Computed values

| formula | symmetry | method | result | measured |
|---|---|---|---|---|
| Fe₁₅Rh₈B₆ | No. 225 | r2SCAN | crystal density 8.61 g cm⁻³; energy relative to competing phases 56 meV per atom; energy of cohesion 5.39 eV per atom; density of states at the Fermi energy 0.67 per eV per atom | - |
| BeZnAsI | No. 11 | r²SCAN+rVV10 | crystal density 4.92 g cm⁻³; energy relative to competing phases 42 meV per atom; energy of cohesion 2.86 eV per atom | - |
| silicon(IV) oxide | No. 152 | r²SCAN+rVV10 | crystal density 2.71 g cm⁻³; energy relative to competing phases -456 meV per atom; energy of cohesion 6.56 eV per atom | density = 2.65 g/cm³ (α-quartz (low quartz)), cohesive energy = 6.41 eV per atom (α-quartz) |
| YBi₄Te₂ | No. 166 | r²SCAN+D4 | crystal density 8.02 g cm⁻³; energy relative to competing phases 46 meV per atom; density of states at the Fermi energy 0.38 per eV per atom | - |